zinc-blende boron nitride, carbon dopant on a boron site adjacent to an oxygen dopant on a nitrogen site, lowest-energy configuration for each charge state by HSE06 (remark: not checked against measurements) → (+1/0) donor level above the valence band 4.17 eV, pressure coefficient of the (+1/0) charge transition level with respect to the valence band edge 2 meV/GPa, rate of change with pressure of EC − ET for the (+1/0) level 1 meV/GPa
amorphous In-Ga-Zn-O (In:Ga:Zn = 1:4:1), O atom (bonded to 3 Ga; 3.70 Å from the defect) at interstitial H (charge -1; as a hydroxyl; nearest metals Ga at 2.5 Å, Ga at 2.7 Å, In at 2.7 Å, In at 2.7 Å and Zn at 2.8 Å) by r2SCAN (remark: such values missed their lab check; a learned potential made the glass; metals trap two of the electrons, and in HSE06 such forms are almost never as stable as charge +1; includes a lasting rearrangement of the glass) → electric quadrupole coupling constant C_Q of the O-17 nucleus 5.45 MHz, asymmetry parameter η of the electric field gradient tensor 0.30
beta-gallium oxide in C2/m, vanadium dopant on a gallium site, Ga site, CN = 4 (O), d_avg = 1.84 Å, M = 0 μB (q = +2), 1 μB (q = +1), metastable at q = +1 by HISS (remark: the host also self-traps holes; such values missed their lab check) → photon energy of vertical emission on hole capture at charge +1, if radiative 0.70 eV, vertical optical ionization energy, hole to the valence band, initial charge state +2 3.59 eV
4H-SiC:N (P63mc, 0.781% of Si sites, [N] = 3.8×10²⁰ cm⁻³), neutral dopant in a periodic supercell, quasi-cubic site with 4 C neighbors, undoped r2SCAN lattice parameters, Cs site symmetry, without SOC by LAK on r2SCAN geometries (remark: not checked against measurements; another form is close in energy, and other methods may prefer it) → electron–dopant scattering potential (rms matrix element × cell volume) for states 1.18 Å⁻¹ apart and 0.00 eV from the band edge 60 eV Å³
reaction SiIN(C(CH3)(NCH3))(CH3)* → Me-amd* + SiI* on Sc/Si-terminated ScSi(010) (axes c < a < b), Me-amd: N,N'-dimethylacetamidinate by r2SCAN+rVV10//rev-vdW-DF2 (remark: not checked against measurements) → energy of reaction with all species adsorbed separately -1.47 eV
ZB ZnO containing 8.33% lithium and 8.33% boron (cation basis), stress-free, Zn40Li4B4O48 SQS supercell, one configuration by r2SCAN+rVV10 → effective number of nearest neighbors of O 3.1, average length of bonds to O 1.807 angstrom
amorphous In-Ga-Zn-O (In:Ga:Zn = 1:1:2), O atom (bonded to 4 Zn; 3.96 Å from the defect) at an O vacancy (charge 0; the missing O was bonded to 2 In and 2 Zn; nearest metals Zn at 1.6 Å, In at 1.9 Å, In at 2.4 Å, Zn at 2.6 Å and Ga at 3.3 Å) by r2SCAN (remark: such values missed their lab check; a learned potential made the glass) → electric quadrupole coupling constant C_Q of the O-17 nucleus -1.77 MHz, asymmetry parameter η of the electric field gradient tensor 0.76
hafnium oxide in Pca21, lanthanum dopant on a hafnium site adjacent to a vacancy on the oxygen sublattice, lowest-energy configuration for each charge state by r2SCAN (remark: the supercell may bias an open shell's anisotropy; not checked against measurements) → P_min (q = 0), lowest principal value of the elastic dipole tensor Pij (P > 0 for expansion) 9.9 eV, P2 (q = 0), elastic dipole tensor eigenvalue with P1 ≤ P2 ≤ P3 (positive for expansion) 12.3 eV, elastic dipole tensor, max. principal value (q = 0, > 0 for expansion) 14.3 eV
Ti2AlC in P63/mmc, Y on Al's site by RPBE on r2SCAN geometries (remark: not checked against measurements) → defect formation energy of dissolved Y, chemical potentials fixed by bulk Y and bulk Al 1.58 eV
(111) face of bare gold, ordered monolayer of the carboxylic acid C12H24O3 (R-COOH → RCOO* + ½ H2, R = 11-hydroxyundecyl) by rev-vdW-DF2 (remark: not checked against measurements; without the herringbone reconstruction; a small difference, which magnifies errors) → ΔE per added molecule (3.92 → 4.58 molecules/nm², ΔE < 0 favorable) -0.4 eV, ΔE per added molecule (4.58 → 5.49 molecules/nm², ΔE < 0 favorable) -1.3 eV
Hf–N bond cleavage in Hf(OH)3-NHHf(OH)3 (a cluster model of an oxidized hafnium nitride surface) by HF2⁻ in aqueous solution, explicit solvation by 3 further H2O, 1 mol dm⁻³ etchant, mechanism in which the metal first coordinates the new ligand by ωB97M-V/SMD//B3LYP-D4 (remark: this method missed its lab check; the change with temperature is unreliable; rough, as its top isn't a saddle; the metal has fewer neighbors than in many solids, so may react far more easily than its film; the metal may hold too few waters; ωB97M-V's barriers on metals are below measured ones; forms with a further bridge, which can be much lower, were left out) → Gibbs free energy barrier at 80 °C (largest rise from the reactants or any preceding minimum) 65.1 kJ/mol, log10 of the pseudo-first-order Eyring rate constant per bond in s⁻¹ at 80 °C and 1 mol/L etchant 3.2
N vacancy near the interface of pseudomorphic Al0.25Ga0.75N on GaN(0001), 1.6 Å into the Al0.25Ga0.75N from interface 2, the N face, (000-1), of GaN against Al0.25Ga0.75N by r2SCAN (remark: one site in one model; shallow levels aren't counted) → charge state stable throughout the band gap of GaN 1 e